rev-vdW-DF2 gives Hf4S6SeTe (P3m1, trigonal) a formation energy from the elements of -1.56 eV atom⁻¹.
PET-OMat-S (machine-learned potential) predicts that AgHf3Mn2 (P4/mmm, tetragonal) has a formation energy from the elements of -0.17 eV atom⁻¹.
PET-OMat-S (machine-learned potential) predicts that CuGeHf (P63/mmc, hexagonal) has a formation energy from the elements of -0.44 eV atom⁻¹.
r2SCAN+SOC gives Sb4TiZr3 (P-6m2, hexagonal) (P-6m2-type order, 50% pairs of dissimilar atoms) (remark: doubtful: it includes the strain energy of another functional's geometry) a formation energy from the elements of -0.72 eV atom⁻¹.
DFT-LDA predicts that NiPd2Ta (I4/mmm, tetragonal) (remark: doubtful: it includes the strain energy of another functional's geometry) has a formation energy from the elements of -0.45 eV atom⁻¹.
r2SCAN+D3(BJ) predicts that Ga3InTe4 (R3m, rhombohedral) has a formation energy from the elements of -0.41 eV atom⁻¹.
r2SCAN meta-GGA predicts that CoRh (C2/m, monoclinic) (remark: doubtful: it includes the strain energy of another functional's geometry) has a formation energy from the elements of 0.05 eV atom⁻¹.
HSE06 hybrid DFT predicts that Ru6Al5Si (Cmmm) has a formation energy from the elements of -0.87 eV atom⁻¹.
mBEEF predicts that C50H48N6S2 (P-1, triclinic) (remark: doubtful: it includes the strain energy of another functional's geometry) has a formation energy from the elements of -0.01 eV atom⁻¹.
BEEF-vdW gives In2Mg3Ru2 (R-3m, rhombohedral) a formation energy from the elements of -0.07 eV atom⁻¹.
r2SCAN+rVV10 predicts that litharge (OPb) has a formation energy from the elements of -1.30 eV atom⁻¹. In experiments on it, the formation enthalpy is -217.3 kJ/mol, or -1.126 eV/atom (litharge, 298 K).
HSE06 hybrid DFT gives As4Te3 (R-3m, rhombohedral) (remark: doubtful: it includes the strain energy of another functional's geometry) a formation energy from the elements of 0.07 eV atom⁻¹.
r2SCAN meta-GGA predicts that Au3BaGe (I4mm, tetragonal) has a formation energy from the elements of -0.57 eV atom⁻¹.
SevenNet-0 (machine-learned potential) predicts that CLa5Se4 (I4, tetragonal) has a formation energy from the elements of -1.66 eV atom⁻¹.
SOGGA gives GePt4S5 (R-3m, rhombohedral) (remark: doubtful: it includes the strain energy of another functional's geometry) a formation energy from the elements of -0.09 eV atom⁻¹.
r2SCAN meta-GGA gives CoCuV6 (Pm-3, cubic) a formation energy from the elements of -0.06 eV atom⁻¹.
r2SCAN meta-GGA predicts that MnRuTa4 (Pmmn, orthorhombic) has a formation energy from the elements of -0.18 eV atom⁻¹.
r2SCAN meta-GGA predicts that Co3Ni2Pt (P2/m, monoclinic) has a formation energy from the elements of -0.04 eV atom⁻¹.
GGA-PBEsol gives F3HgNa (R3c, rhombohedral) a formation energy from the elements of -1.95 eV atom⁻¹.
r2SCAN meta-GGA predicts that Mg4PdAg2 (R-3m) has a formation energy from the elements of -0.30 eV atom⁻¹.
GGA-PBEsol predicts that Al2HgPo4 (I-4, tetragonal) has a formation energy from the elements of -0.14 eV atom⁻¹.
RPA@r2SCAN gives LaV2Si2C (P4/mmm) a formation energy from the elements of -0.59 eV atom⁻¹.
DFT-LDA gives Ti5Mg3 (Cmmm) (remark: doubtful: it includes the strain energy of another functional's geometry) a formation energy from the elements of 0.21 eV atom⁻¹.
PET-OMAD-S (machine-learned potential) gives AuCuZn4 (C2/m, monoclinic) a formation energy from the elements of -0.15 eV atom⁻¹.